Calculated properties

| crystal | symmetry | case | functional | remark | result | measured |
|---|---|---|---|---|---|---|
| monoclinic VPtNi(001) surface | C2/c, No. 15 | film thickness 6.4 Å | PET-OMat-S (machine-learned potential) | - | surface energy per unit area 2.0 J m-2 | - |
| HfTiSi6O16 | C2 | - | PBE | doubtful: it includes the strain energy of another functional's geometry | enthalpy of mixing ΔH_mix from the C2 end members TiSi3O8 and HfSi3O8 -0.818 meV atom⁻¹ | - |
| TaMoW2CN3 | P3m1 | - | PBE | - | ρ 13.80 g/cc; mean nearest-neighbour distance 2.178 Å; lattice constant a 2.893 Å; lattice constant c 11.59 Å; average distance d_avg from Mo to the 6 nearest atoms 2.239 Å; average distance d_avg from W to the 6 nearest atoms 2.162 Å | - |
| wurtzite AlN | P63mc | neutral O interstitial, 36-atom cell | LAK | - | theoretical largest energy gap near the Fermi level 5.116 eV; theoretical E_LUMO − E_HOMO 5.116 eV | undoped AlN (wurtzite, P63mc): band gap 6.2 eV (298 K) |
| orthorhombic K4Ag2SbAs | Amm2, No. 38 | - | PBE | - | enthalpy of formation -0.4 eV per atom | - |
| antifluorite Rb2S | - | substitutional I on the S site, 6.25% I doping | PBEsol | doubtful: the moment doesn't fit the electron count, so bands are partly filled on this k-mesh | total spin moment ms of the cell 0.750 Bohr magnetons; maximum atom-resolved spin moment 0.005 Bohr magnetons | - |
| rhombohedral ordered In0.5Ga0.5Se | R3m, No. 160 | 2D slab, layer number N = 1 | LDA | doubtful: it includes the strain energy of another functional's geometry | enthalpy of formation -0.5 eV per atom | - |
| Si2GeO6 | C222 | - | PBE | - | conduction-band effective mass 0.56 mₑ | - |
| TiIrO4 | Cmmm | (010) surface, 13.0 Å film | LDA | doubtful: it includes the strain energy of another functional's geometry | surface energy per unit area 1.3 J m-2 | - |
| trigonal InGaNSb(11-20) surface | P3m1, No. 156 | film thickness 3.9 Å | PBE+D4 | - | surface energy per unit area 0.4 J m-2 | - |
| Ga3AlN3As | P3m1 | neutral N-on-As antisite, 32-atom cell, from the pure elements | PET-MAD-S 1.6 (machine-learned potential) | - | E_f -1.6 eV | - |
| rocksalt AgCl(001) surface | Fm-3m, No. 225 | film thickness 13.6 Å | PBE | - | E_vac − E_CBM 4.4 eV | AgCl (Fm-3m): electron affinity 3 eV |